Relaxed structures from a DFT study of these cases:
- a Si vacancy with added 2 H near the interface of pseudomorphic Si0.5Ge0.5 on Si(001)
- a Si vacancy near the interface of pseudomorphic Si0.5Ge0.5 on Si(001)

They can include metastable forms and reference structures, such as a clean host or a free molecule. Learned potentials proposed many of the starting structures, and made any amorphous part.

A periodic cell (Ge60H2Si179, charge -1, net moment 1 μB), relaxed in r2SCAN:
241
Lattice="12.174 0 0 0 12.174 0 0 0 33.1968" pbc="T T T"
Ge 7.906 0.597 0.701
Si 11.587 1.819 0.687
Si 3.043 3.024 0.741
Si 6.672 4.267 0.683
Ge 10.343 5.472 0.678
Ge 1.833 6.673 0.727
Si 5.465 7.966 0.699
Ge 9.115 9.163 0.711
Ge 0.626 10.312 0.711
Si 4.266 11.574 0.735
Ge 0.023 0.022 2.121
Si 3.651 1.209 2.121
Ge 7.248 2.453 2.118
Ge 10.994 3.629 2.109
Si 2.412 4.819 2.121
Ge 6.073 6.111 2.063
Ge 9.783 7.318 2.138
Si 1.226 8.499 2.134
Si 4.891 9.764 2.105
Si 8.478 10.963 2.134
Si 1.861 0.616 3.522
Si 5.443 1.793 3.525
Ge 9.125 3.043 3.528
Si 0.624 4.259 3.528
Ge 4.228 5.478 3.507
Ge 7.897 6.73 3.534
Si 11.633 7.881 3.525
Ge 3.055 9.15 3.516
Si 6.68 10.364 3.518
Ge 10.316 11.557 3.515
Si 6.078 -0.001 4.906
Ge 1.221 2.429 4.948
Ge 4.86 3.621 4.948
Si 0.022 6.067 4.895
Si 3.646 7.307 4.907
Si 7.284 8.564 4.902
Ge 10.99 9.702 4.912
Si 2.465 11.005 4.91
Ge 9.722 1.212 4.996
Ge 8.495 4.873 4.969
Si 7.847 0.617 6.332
Ge 1.842 6.662 6.316
Ge 5.473 7.905 6.295
Ge 9.119 9.091 6.327
Ge 0.642 10.419 6.336
Si 4.264 11.598 6.282
Si 11.573 1.816 6.377
Si 3.035 3.057 6.367
Si 6.684 4.221 6.356
Ge 10.391 5.479 6.351
Ge 3.656 1.217 7.746
Si 7.26 2.416 7.719
Si 10.988 3.627 7.727
Si 2.462 4.851 7.748
Ge 1.204 8.526 7.738
Ge 4.852 9.779 7.704
Ge 8.546 10.989 7.726
Si 0.004 0.038 7.784
Ge 6.083 6.052 7.754
Si 9.718 7.28 7.759
Si 5.482 1.865 9.147
Ge 9.126 3.018 9.078
Si 4.247 5.442 9.149
Si 7.921 6.693 9.125
Si 10.377 11.55 9.141
Si 1.817 0.619 9.157
Ge 0.627 4.24 9.155
Ge 11.526 7.905 9.177
Ge 3.036 9.153 9.18
Ge 6.698 10.369 9.153
Ge 9.733 1.185 10.549
Si 4.834 3.641 10.536
Ge 8.515 4.871 10.519
Si 2.404 11 10.535
Ge 6.106 0.063 10.577
Si 1.262 2.414 10.566
Si 0.035 6.08 10.556
Ge 3.665 7.262 10.576
Ge 7.314 8.497 10.565
Si 10.914 9.754 10.551
Ge 10.374 5.497 11.941
Ge 0.586 10.366 11.929
Si 7.933 0.621 12.007
Ge 11.599 1.811 11.963
Si 3.049 3.042 11.953
Ge 6.667 4.221 11.954
Si 1.825 6.633 11.957
Si 5.492 7.882 11.967
Si 9.125 9.182 11.957
Ge 4.214 11.604 11.953
Ge 1.222 8.481 13.322
Ge 4.886 9.725 13.336
Si 3.65 1.261 13.356
Si 7.332 2.425 13.378
Ge 10.964 3.662 13.403
Si 2.427 4.838 13.354
Ge 6.058 6.076 13.411
Ge 9.69 7.339 13.365
Si 8.559 10.981 13.352
Si 12.157 12.158 13.373
Ge 1.819 0.622 14.733
Si 10.36 11.562 14.746
Ge 5.484 1.833 14.783
Si 9.106 3.078 14.767
Si 0.637 4.273 14.767
Si 4.207 5.431 14.777
Si 7.905 6.663 14.795
Ge 11.555 7.94 14.787
Ge 3.058 9.075 14.781
Ge 6.734 10.378 14.763
Ge 9.742 1.238 16.135
Si 6.093 0 16.194
Ge 1.232 2.467 16.2
Si 4.871 3.674 16.189
Si 8.508 4.861 16.178
Ge 12.171 6.067 16.199
Si 3.632 7.224 16.162
Ge 7.307 8.497 16.191
Si 10.958 9.78 16.16
Ge 2.435 10.955 16.181
Si 7.913 0.633 17.535
Si 5.424 7.851 17.523
Si 9.178 9.134 17.539
Si 11.561 1.838 17.576
Si 3.093 3.045 17.59
Si 6.691 4.269 17.567
Si 10.305 5.468 17.576
Si 1.838 6.689 17.582
Si 0.582 10.354 17.564
Si 4.275 11.573 17.555
Si 4.739 9.665 18.83
Si 8.648 11.007 18.838
Si 0.03 0.02 18.929
Si 3.706 1.211 18.948
Si 7.293 2.426 18.932
Si 10.938 3.654 18.937
Si 2.449 4.864 18.942
Si 6.089 6.097 18.942
Si 9.706 7.312 18.934
Si 1.176 8.514 18.922
H 5.885 9.946 19.724
H 7.536 10.634 19.738
Si 1.859 0.611 20.282
Si 5.542 1.696 20.346
Si 9.109 3.068 20.295
Si 0.606 4.26 20.285
Si 4.275 5.455 20.304
Si 7.854 6.84 20.329
Si 11.536 7.909 20.286
Si 2.991 9.111 20.283
Si 10.388 11.598 20.287
Si 1.22 2.431 21.643
Si 4.896 3.596 21.633
Si 8.493 4.936 21.621
Si 12.171 6.09 21.647
Si 3.665 7.301 21.649
Si 7.224 8.756 21.635
Si 10.938 9.746 21.649
Si 6.169 11.938 21.628
Si 9.716 1.229 21.654
Si 2.45 10.956 21.654
Si 7.883 0.589 23
Si 11.557 1.829 23
Si 3.054 3.035 22.999
Si 6.697 4.266 23
Si 10.332 5.491 22.997
Si 1.831 6.697 23.002
Si 5.5 7.937 22.997
Si 9.094 9.139 22.998
Si 0.605 10.351 22.998
Si 4.298 11.565 22.995
Si 12.169 0.003 24.365
Si 3.652 1.204 24.357
Si 7.314 2.433 24.353
Si 10.95 3.661 24.357
Si 2.439 4.866 24.357
Si 6.076 6.096 24.354
Si 9.737 7.322 24.358
Si 1.214 8.525 24.364
Si 4.853 9.736 24.371
Si 8.535 10.966 24.375
Si 1.824 0.616 25.721
Si 5.48 1.827 25.71
Si 9.13 3.046 25.724
Si 0.606 4.267 25.716
Si 4.261 5.476 25.722
Si 7.91 6.697 25.714
Si 11.562 7.915 25.725
Si 3.036 9.132 25.73
Si 6.693 10.348 25.716
Si 10.35 11.57 25.736
Si 6.085 0.001 27.075
Si 9.742 1.224 27.091
Si 1.213 2.442 27.081
Si 4.87 3.647 27.079
Si 8.522 4.874 27.081
Si 0.002 6.091 27.086
Si 3.645 7.301 27.081
Si 7.301 8.522 27.078
Si 10.958 9.742 27.091
Si 2.428 10.962 27.081
Si 7.907 0.61 28.44
Si 11.568 1.833 28.449
Si 3.043 3.046 28.441
Si 6.695 4.257 28.442
Si 10.347 5.481 28.445
Si 1.826 6.697 28.45
Si 5.474 7.907 28.435
Si 9.124 9.132 28.444
Si 0.611 10.354 28.447
Si 4.259 11.569 28.436
Si 0.009 0.007 29.808
Si 3.648 1.218 29.801
Si 7.298 2.43 29.809
Si 10.958 3.656 29.81
Si 2.44 4.872 29.806
Si 6.079 6.082 29.8
Si 9.731 7.305 29.804
Si 1.219 8.531 29.806
Si 4.867 9.735 29.789
Si 8.517 10.962 29.805
Si 1.836 0.607 31.178
Si 5.464 1.829 31.17
Si 9.129 3.039 31.164
Si 0.619 4.256 31.165
Si 4.261 5.479 31.177
Si 7.899 6.696 31.163
Si 11.561 7.92 31.154
Si 3.051 9.134 31.163
Si 6.683 10.349 31.155
Si 10.353 11.574 31.156
Si 9.764 1.222 32.526
Si 1.235 2.435 32.541
Si 4.846 3.648 32.545
Si 8.485 4.856 32.512
Si 0.006 6.092 32.495
Si 3.669 7.318 32.529
Si 7.278 8.524 32.517
Si 10.955 9.748 32.506
Si 2.472 10.958 32.536
Si 6.055 12.165 32.519

A periodic cell (Ge60H2Si179, charge -1, net moment 1 μB), relaxed in r2SCAN:
241
Lattice="12.174 0 0 0 12.174 0 0 0 33.1968" pbc="T T T"
Ge 7.918 0.602 0.694
Si 11.599 1.825 0.678
Si 3.053 3.03 0.733
Si 6.682 4.272 0.677
Ge 10.354 5.478 0.671
Ge 1.842 6.678 0.72
Si 5.474 7.972 0.693
Ge 9.127 9.169 0.705
Ge 0.638 10.319 0.703
Si 4.277 11.579 0.728
Ge 0.032 0.027 2.115
Si 3.659 1.213 2.114
Ge 7.258 2.457 2.112
Ge 11.003 3.634 2.103
Si 2.421 4.823 2.115
Ge 6.081 6.115 2.058
Ge 9.792 7.322 2.133
Si 1.235 8.503 2.127
Si 4.899 9.768 2.1
Si 8.487 10.967 2.129
Si 1.869 0.617 3.517
Si 5.451 1.794 3.519
Ge 9.134 3.044 3.523
Si 0.633 4.261 3.523
Ge 4.236 5.479 3.503
Ge 7.906 6.732 3.53
Si 11.642 7.882 3.521
Ge 3.063 9.151 3.512
Si 6.689 10.365 3.513
Ge 10.325 11.559 3.51
Si 6.084 -0.001 4.902
Ge 1.228 2.429 4.944
Ge 4.866 3.62 4.944
Si 0.028 6.066 4.891
Si 3.651 7.306 4.905
Si 7.289 8.564 4.899
Ge 10.996 9.701 4.908
Si 2.47 11.004 4.907
Ge 9.728 1.212 4.991
Ge 8.502 4.873 4.966
Si 7.854 0.614 6.328
Ge 10.398 5.475 6.349
Ge 1.848 6.659 6.315
Ge 5.478 7.903 6.293
Ge 9.125 9.088 6.324
Ge 0.648 10.414 6.335
Si 4.27 11.595 6.279
Si 11.58 1.813 6.374
Si 3.041 3.054 6.365
Si 6.69 4.218 6.353
Ge 3.659 1.212 7.744
Si 7.265 2.411 7.716
Si 10.994 3.621 7.727
Si 2.466 4.846 7.749
Ge 1.205 8.519 7.74
Ge 4.853 9.775 7.702
Ge 8.55 10.984 7.723
Si 0.008 0.033 7.782
Ge 6.086 6.048 7.753
Si 9.722 7.275 7.758
Si 5.488 1.857 9.144
Ge 9.13 3.01 9.078
Si 7.924 6.687 9.125
Si 10.381 11.543 9.139
Si 1.821 0.611 9.157
Ge 0.632 4.231 9.158
Si 4.25 5.436 9.15
Ge 11.527 7.894 9.182
Ge 3.037 9.147 9.181
Ge 6.702 10.362 9.15
Ge 9.734 1.175 10.548
Si 4.839 3.632 10.535
Ge 8.517 4.862 10.518
Si 2.402 10.992 10.539
Ge 6.108 0.054 10.575
Si 1.265 2.402 10.57
Si 0.033 6.065 10.564
Ge 3.664 7.255 10.578
Ge 7.315 8.49 10.564
Si 10.914 9.746 10.552
Ge 0.582 10.358 11.935
Si 7.935 0.607 12.008
Ge 11.599 1.796 11.965
Si 3.058 3.026 11.952
Ge 6.672 4.209 11.956
Ge 10.372 5.475 11.951
Si 1.824 6.626 11.96
Si 5.493 7.874 11.967
Si 9.125 9.174 11.958
Ge 4.217 11.592 11.952
Si 2.431 4.823 13.345
Ge 1.216 8.473 13.331
Ge 4.89 9.716 13.34
Si 3.656 1.243 13.361
Si 7.334 2.408 13.38
Ge 10.949 3.631 13.418
Ge 6.063 6.067 13.408
Ge 9.694 7.329 13.361
Si 8.556 10.969 13.359
Si 12.144 12.145 13.385
Ge 1.817 0.61 14.728
Ge 5.496 1.806 14.79
Si 9.095 3.025 14.798
Si 0.637 4.256 14.751
Si 4.21 5.419 14.768
Si 7.912 6.655 14.791
Ge 11.543 7.94 14.798
Ge 3.058 9.068 14.783
Ge 6.734 10.363 14.776
Si 10.346 11.549 14.768
Ge 9.682 1.172 16.209
Ge 1.212 2.452 16.189
Si 4.871 3.655 16.173
Si 8.517 4.846 16.16
Ge 0.009 6.053 16.177
Si 3.64 7.213 16.156
Ge 7.328 8.483 16.2
Si 10.925 9.768 16.189
Ge 2.42 10.947 16.183
Si 6.106 12.155 16.221
Si 6.702 4.244 17.539
Si 10.329 5.436 17.547
Si 5.436 7.84 17.512
Si 4.266 11.569 17.546
Si 11.546 1.809 17.573
Si 3.077 3.046 17.564
Si 1.841 6.687 17.568
Si 9.151 9.148 17.603
Si 0.566 10.348 17.562
Si 7.89 0.464 17.68
Si 4.751 9.663 18.812
Si 3.67 1.218 18.926
Si 7.311 2.405 18.905
Si 10.948 3.635 18.924
Si 2.45 4.867 18.927
Si 6.106 6.073 18.917
Si 9.747 7.274 18.893
Si 1.184 8.514 18.91
Si 12.162 12.169 18.936
Si 8.424 10.787 19.114
H 5.944 9.942 19.645
Si 1.829 0.62 20.271
Si 5.474 1.889 20.286
Si 9.124 3.036 20.282
Si 0.611 4.263 20.271
Si 4.269 5.509 20.279
Si 7.924 6.732 20.277
Si 11.55 7.9 20.274
Si 2.998 9.133 20.265
Si 10.324 11.539 20.27
H 6.484 11.182 20.876
Si 7.388 8.697 21.448
Si 9.745 1.207 21.631
Si 1.225 2.444 21.635
Si 4.872 3.701 21.647
Si 8.533 4.887 21.616
Si 0.022 6.094 21.635
Si 3.688 7.346 21.63
Si 10.98 9.743 21.642
Si 2.449 10.977 21.631
Si 6.063 0.144 21.726
Si 5.588 8.005 22.878
Si 7.935 0.654 23.031
Si 11.569 1.835 22.989
Si 3.048 3.067 22.997
Si 6.714 4.3 22.995
Si 10.359 5.493 22.988
Si 1.858 6.716 22.987
Si 9.131 9.13 22.959
Si 0.63 10.357 22.992
Si 4.25 11.6 23.019
Si 6.105 6.163 24.303
Si 9.758 7.33 24.344
Si 4.902 9.749 24.321
Si 8.537 10.959 24.339
Si 0.009 0.011 24.352
Si 3.645 1.247 24.37
Si 7.325 2.48 24.373
Si 10.968 3.668 24.35
Si 2.45 4.894 24.356
Si 1.239 8.535 24.354
Si 1.825 0.632 25.723
Si 5.49 1.849 25.713
Si 9.15 3.072 25.729
Si 0.62 4.283 25.712
Si 4.293 5.512 25.688
Si 7.928 6.718 25.697
Si 11.582 7.927 25.711
Si 3.077 9.143 25.694
Si 6.71 10.364 25.702
Si 10.354 11.575 25.709
Si 6.1 0.015 27.065
Si 9.752 1.23 27.075
Si 1.224 2.46 27.079
Si 4.886 3.681 27.063
Si 8.534 4.898 27.076
Si 0.014 6.107 27.079
Si 3.668 7.319 27.063
Si 7.318 8.538 27.066
Si 10.97 9.754 27.073
Si 2.455 10.969 27.058
Si 7.921 0.622 28.431
Si 11.577 1.843 28.439
Si 3.061 3.067 28.428
Si 6.71 4.274 28.435
Si 10.36 5.498 28.439
Si 1.845 6.713 28.433
Si 5.492 7.921 28.424
Si 9.14 9.146 28.433
Si 0.63 10.364 28.424
Si 4.274 11.58 28.426
Si 0.026 0.014 29.792
Si 3.663 1.233 29.787
Si 7.31 2.442 29.799
Si 10.967 3.666 29.799
Si 2.453 4.888 29.796
Si 6.092 6.096 29.794
Si 9.742 7.32 29.798
Si 1.232 8.543 29.791
Si 4.881 9.747 29.78
Si 8.531 10.973 29.796
Si 11.575 7.93 31.144
Si 6.696 10.358 31.148
Si 10.369 11.582 31.144
Si 1.85 0.618 31.164
Si 5.477 1.838 31.162
Si 9.14 3.048 31.156
Si 0.631 4.266 31.153
Si 4.273 5.49 31.169
Si 7.911 6.706 31.157
Si 3.063 9.144 31.153
Si 6.066 -0.001 32.512
Si 9.777 1.229 32.516
Si 1.246 2.444 32.53
Si 4.857 3.656 32.537
Si 8.495 4.864 32.506
Si 0.016 6.1 32.486
Si 3.679 7.328 32.521
Si 7.288 8.533 32.512
Si 10.967 9.756 32.498
Si 2.483 10.967 32.526

A periodic cell (Ge60H2Si179), relaxed in r2SCAN:
241
Lattice="12.174 0 0 0 12.174 0 0 0 33.1968" pbc="T T T"
Ge 7.904 0.597 0.705
Si 11.586 1.818 0.691
Si 3.042 3.025 0.745
Si 6.672 4.267 0.686
Ge 10.343 5.472 0.683
Ge 1.833 6.673 0.731
Si 5.466 7.965 0.702
Ge 9.114 9.163 0.715
Ge 0.625 10.312 0.714
Si 4.266 11.574 0.738
Ge 0.021 0.021 2.123
Si 3.651 1.209 2.123
Ge 7.247 2.454 2.12
Ge 10.994 3.629 2.112
Si 2.413 4.819 2.124
Ge 6.074 6.11 2.065
Ge 9.783 7.318 2.14
Si 1.227 8.499 2.136
Si 4.891 9.764 2.107
Si 8.478 10.963 2.136
Si 1.86 0.615 3.522
Si 5.442 1.793 3.526
Ge 9.124 3.042 3.529
Si 0.624 4.259 3.529
Ge 4.229 5.478 3.508
Ge 7.898 6.73 3.535
Si 11.633 7.881 3.526
Ge 3.056 9.151 3.517
Si 6.68 10.364 3.518
Ge 10.315 11.556 3.516
Si 6.078 -0.001 4.906
Ge 1.221 2.428 4.947
Ge 4.86 3.621 4.947
Si 0.022 6.067 4.895
Si 3.647 7.308 4.907
Si 7.284 8.564 4.902
Ge 10.989 9.701 4.912
Si 2.464 11.005 4.91
Ge 9.721 1.212 4.995
Ge 8.495 4.873 4.968
Si 7.846 0.617 6.331
Ge 10.391 5.479 6.349
Ge 1.843 6.663 6.314
Ge 5.473 7.905 6.293
Ge 9.119 9.091 6.325
Ge 0.642 10.419 6.334
Si 4.264 11.598 6.281
Si 11.572 1.816 6.375
Si 3.034 3.057 6.365
Si 6.684 4.221 6.354
Ge 3.656 1.217 7.743
Si 7.259 2.416 7.717
Si 10.988 3.626 7.723
Si 2.462 4.852 7.745
Ge 1.204 8.526 7.735
Ge 4.852 9.779 7.701
Ge 8.546 10.989 7.723
Si 0.004 0.038 7.781
Ge 6.084 6.052 7.751
Si 9.719 7.28 7.756
Si 5.482 1.865 9.144
Ge 9.125 3.018 9.074
Ge 0.627 4.24 9.15
Si 4.247 5.442 9.145
Si 7.922 6.693 9.122
Ge 6.699 10.369 9.15
Si 10.377 11.55 9.137
Si 1.817 0.619 9.153
Ge 11.527 7.905 9.173
Ge 3.037 9.153 9.175
Ge 9.733 1.186 10.543
Si 4.833 3.642 10.533
Ge 8.516 4.87 10.514
Si 0.036 6.079 10.549
Si 10.913 9.753 10.545
Si 2.406 11.001 10.529
Ge 6.106 0.064 10.572
Si 1.263 2.416 10.559
Ge 3.665 7.261 10.571
Ge 7.314 8.496 10.56
Si 3.048 3.043 11.948
Ge 6.668 4.221 11.949
Ge 10.376 5.496 11.935
Si 1.826 6.63 11.949
Ge 0.586 10.367 11.918
Ge 4.215 11.607 11.947
Si 7.934 0.623 12.001
Ge 11.6 1.814 11.954
Si 5.492 7.881 11.961
Si 9.126 9.18 11.952
Si 2.425 4.838 13.349
Ge 1.219 8.48 13.307
Ge 4.885 9.726 13.326
Si 8.561 10.981 13.343
Si 3.651 1.263 13.351
Si 7.335 2.426 13.373
Ge 10.968 3.663 13.397
Ge 6.058 6.075 13.405
Ge 9.69 7.336 13.36
Si 12.16 12.16 13.36
Ge 1.818 0.625 14.724
Si 10.365 11.564 14.73
Ge 5.486 1.836 14.778
Si 9.109 3.082 14.759
Si 0.637 4.273 14.766
Si 4.206 5.428 14.769
Si 7.904 6.661 14.79
Ge 11.557 7.938 14.776
Ge 3.053 9.072 14.763
Ge 6.734 10.378 14.75
Ge 9.755 1.241 16.118
Si 3.62 7.222 16.146
Si 10.966 9.784 16.142
Si 6.095 -0.001 16.183
Ge 1.238 2.465 16.198
Si 4.872 3.675 16.188
Si 8.508 4.86 16.176
Ge 12.167 6.069 16.197
Ge 7.306 8.499 16.18
Ge 2.428 10.95 16.161
Si 7.925 0.639 17.51
Si 5.415 7.845 17.499
Si 9.183 9.145 17.514
Si 4.27 11.562 17.529
Si 11.563 1.844 17.571
Si 3.101 3.037 17.59
Si 6.692 4.269 17.57
Si 10.298 5.476 17.576
Si 1.837 6.684 17.578
Si 0.583 10.355 17.554
Si 4.72 9.651 18.807
Si 8.668 11.021 18.814
Si 0.036 0.023 18.919
Si 3.709 1.184 18.939
Si 7.306 2.417 18.925
Si 10.938 3.663 18.933
Si 2.45 4.856 18.938
Si 6.077 6.107 18.936
Si 9.702 7.338 18.926
Si 1.17 8.511 18.913
H 5.877 9.948 19.677
H 7.541 10.637 19.688
Si 1.864 0.6 20.281
Si 5.578 1.594 20.319
Si 9.098 3.115 20.292
Si 0.606 4.26 20.284
Si 4.287 5.408 20.301
Si 7.819 6.943 20.305
Si 11.531 7.919 20.284
Si 2.989 9.086 20.275
Si 10.392 11.623 20.279
Si 9.721 1.261 21.648
Si 1.224 2.426 21.638
Si 4.919 3.525 21.634
Si 8.471 5.006 21.622
Si 12.167 6.095 21.642
Si 3.661 7.269 21.644
Si 10.942 9.767 21.642
Si 2.446 10.934 21.647
Si 7.182 8.869 21.724
Si 6.208 11.832 21.726
Si 7.93 0.579 23.028
Si 11.563 1.835 23.002
Si 3.059 3.022 22.995
Si 6.697 4.266 22.992
Si 10.327 5.504 22.993
Si 1.825 6.691 23.004
Si 5.455 7.949 23.022
Si 9.114 9.185 23.024
Si 0.605 10.351 23.004
Si 4.275 11.519 23.024
Si -0.001 0.006 24.367
Si 3.662 1.202 24.36
Si 7.311 2.437 24.356
Si 10.948 3.667 24.352
Si 2.441 4.859 24.353
Si 6.08 6.093 24.355
Si 9.725 7.324 24.36
Si 1.21 8.521 24.366
Si 4.828 9.722 24.426
Si 8.559 10.978 24.43
Si 1.83 0.609 25.722
Si 5.484 1.827 25.717
Si 9.135 3.041 25.723
Si 0.606 4.266 25.713
Si 4.255 5.481 25.72
Si 7.906 6.698 25.72
Si 11.555 7.921 25.725
Si 6.693 10.347 25.737
Si 3.009 9.123 25.764
Si 10.376 11.578 25.77
Si 6.086 0.003 27.088
Si 9.747 1.231 27.107
Si 1.217 2.443 27.078
Si 4.871 3.652 27.078
Si 8.52 4.868 27.081
Si 12.171 6.09 27.083
Si 3.638 7.293 27.097
Si 7.3 8.519 27.092
Si 10.965 9.738 27.11
Si 2.421 10.965 27.1
Si 7.91 0.612 28.45
Si 3.044 3.049 28.44
Si 6.695 4.257 28.445
Si 10.346 5.477 28.444
Si 5.471 7.905 28.444
Si 4.257 11.57 28.446
Si 11.576 1.837 28.457
Si 1.817 6.694 28.458
Si 9.125 9.13 28.454
Si 0.61 10.354 28.467
Si 0.007 0.009 29.819
Si 3.647 1.222 29.805
Si 7.297 2.431 29.814
Si 10.961 3.658 29.815
Si 2.436 4.87 29.812
Si 6.079 6.08 29.806
Si 9.731 7.3 29.808
Si 1.221 8.528 29.817
Si 4.866 9.735 29.796
Si 8.518 10.962 29.812
Si 1.836 0.609 31.183
Si 5.463 1.83 31.175
Si 9.13 3.039 31.167
Si 0.619 4.256 31.173
Si 4.259 5.479 31.18
Si 7.899 6.694 31.167
Si 11.56 7.917 31.16
Si 3.052 9.133 31.171
Si 6.683 10.349 31.161
Si 10.351 11.575 31.164
Si 9.762 1.223 32.532
Si 1.234 2.435 32.547
Si 4.845 3.648 32.549
Si 8.486 4.855 32.516
Si 0.006 6.092 32.502
Si 3.67 7.317 32.534
Si 7.278 8.523 32.521
Si 10.954 9.747 32.51
Si 2.472 10.959 32.54
Si 6.054 12.165 32.523
